DFT results

| crystal | symmetry | functional | result |
|---|---|---|---|
| Sc4MgAgGa2 | No. 166 | r2SCAN | interband ε2 (3 eV) 11; interband ε2 (5 eV) 8.1 |
| YPd5Al2 | No. 139 | r2SCAN | reflectance (450 nm) 51 %; reflectance (550 nm) 47 %; reflectance (633 nm) 47 %; reflectance (650 nm) 48 % |
| C4H5FO2 | No. 14 | r2SCAN+rVV10 | mean electron effective mass 3.20 electron masses |
| C7H12Cl3NO4S | P-1 | r2SCAN+rVV10 | electrons per atom (filled shells, C 2p) 2.5; band centre from the valence band top (filled shells, C 2p) -5.96 eV; electrons per atom (filled shells, H 1s) 0.6; band centre from the valence band top (filled shells, H 1s) -6.46 eV; electrons per atom (filled shells, O 2p) 4.6; band centre from the valence band top (filled shells, O 2p) -4.55 eV |
| CsFe2Cl6 | No. 5 | HSE06 | sizes of the largest moments within atomic spheres (Fe) 3.91 μB; sizes of the largest moments within atomic spheres (Cl) 0.17 μB |
| GaSnGe2 | I-42d | r2SCAN | mean Bader charge (Ga) 0.31 e; mean Bader charge (Sn) 0.33 e; mean Bader charge (Ge) -0.32 e |
| Sr2CdReO6 | No. 12 | r2SCAN | electron density of states mass 2.6 m_e; effective density of conduction states at 300 K 1.1e+20 per cm³; distance to the next conduction band of its spin 0.22 eV; hole mass 5.2 m_e; hole density of states mass 10 m_e; effective density of valence states at 300 K 8e+20 per cm³ |
| CaGaAl | P4/nmm | r2SCAN | states at the Fermi level per eV per atom of its element (Ca 3d) 0.26; states at the Fermi level per eV per atom of its element (Ga 4s) 0.026; states at the Fermi level per eV per atom of its element (Ga 4p) 0.21; states at the Fermi level per eV per atom of its element (Al 3p) 0.14 |